[mBEEF] Cr₅Si (P-3m1), with the lattice vectors of Fe₅Si: density of states within about 0.2 eV of the Fermi energy = 0.824 states/eV per atom
[DFT (PBEsol)] MoWGe4 (F222): density of states within about 0.2 eV of the Fermi energy = 0.440 states/eV per atom
[DFT (PBEsol)] Zr₂PdSi₂ (Immm), uniaxially strained by +1% along [010]: density of states within about 0.2 eV of the Fermi energy = 0.624 states/eV per atom, energy relative to the unstrained structure = 1.036 meV/atom, tension-positive uniaxial stress = 2.073 GPa
[r2SCAN+SOC] MoPtGa (Cmmm), uniaxially strained by +2% along [100]: density of states within about 0.2 eV of the Fermi energy = 0.598 states/eV per atom, energy relative to the unstrained structure = 1.557 meV/atom, tension-positive uniaxial stress = 1.126 GPa
[DFT (PBEsol)] Fe3Pt4Al (Pmmm): density of states within about 0.2 eV of the Fermi energy = 0.634 states/eV per atom, near-EF spin polarization = -43.20 %, maximum atom-resolved spin moment = 2.881 Bohr magnetons, MAE per atom (> 0 for easy axis) = -0.422 meV/atom, magneto-crystalline anisotropy energy (MAE) per volume (positive values favour an easy axis) = -4.978 MJ/m³, orbital moment of the most magnetic element = 0.072 Bohr magnetons
[rev-vdW-DF2] La₂AsBr₂ (P-3m1): density of states within about 0.2 eV of the Fermi energy = 0.376 states/eV per atom
[DFT (PBEsol)] Ba2IrO4 (I4/mmm), +0.8% biaxial strain in the (100) plane: density of states within about 0.2 eV of the Fermi energy = 0.513 states/eV per atom, energy relative to the unstrained structure = 1.193 meV/atom, average in-plane normal stress (+ tensile, − compressive) = 1.567 GPa
[LDA+SOC] YNbGe (I4/mmm): density of states within about 0.2 eV of the Fermi energy = 1.137 states/eV per atom
[HSE06+D3(BJ)] Bi2Te3-type indium sesquitelluride, uniaxially strained by +0.75% along [11-20]: density of states within about 0.2 eV of the Fermi energy = 0.169 states/eV per atom, energy relative to the unstrained structure = 0.337 meV/atom, tension-positive uniaxial stress = 0.481 GPa
[hybrid DFT (HSE06)] Ba₂Pt₃CuSn₄ (P-4m2): density of states within about 0.2 eV of the Fermi energy = 0.414 states/eV per atom
[DFT (r2SCAN)] L12-ordered CoPt₃, biaxially strained by +2% in the (110) plane (remark: doubtful: the run may have ended in a false, metastable or unconverged electronic or spin state): density of states within about 0.2 eV of the Fermi energy = 1.281 states/eV per atom, average Fermi velocity = 3.051 10⁵ m/s, near-EF spin polarization = -49.76 %, maximum atom-resolved spin moment = 2.299 Bohr magnetons, energy relative to the unstrained structure = 2.772 meV/atom; vs experiment: unstrained CoPt3 (L1_2 ordered, Pm-3m): ordered moment = 1.64 μB (for Co, bulk, chemically ordered, polarized neutron scattering)
[revTPSS] MoCo₂Ti (I4/mmm), at a pressure of 10 GPa: density of states within about 0.2 eV of the Fermi energy = 1.062 states/eV per atom, average Fermi velocity = 3.487 10⁵ m/s
[DFT (r2SCAN)] In3S4 (Cmmm), on the lattice of Sc3S4: density of states within about 0.2 eV of the Fermi energy = 0.125 states/eV per atom, GH = 49.10 GPa, VRH-averaged elastic modulus E = 127.3 GPa, Poisson's ratio (Voigt–Reuss–Hill average) = 0.297, vL (polycrystal) = 5.504 km s⁻¹, polycrystalline shear wave velocity = 2.960 km s⁻¹
[BLYP] Ti3Fe4Ga (P4/mmm): density of states within about 0.2 eV of the Fermi energy = 0.443 states/eV per atom
[OFR2] Co₃Ni (P6₃/mmc): density of states within about 0.2 eV of the Fermi energy = 0.603 states/eV per atom, near-EF spin polarization = -50.03 %, maximum atom-resolved spin moment = 1.688 Bohr magnetons
[hybrid DFT (HSE06)] V₄CrMn (P4/mmm), under biaxial strain of +2.4% in the (100) plane, other dimensions fixed: density of states within about 0.2 eV of the Fermi energy = 0.546 states/eV per atom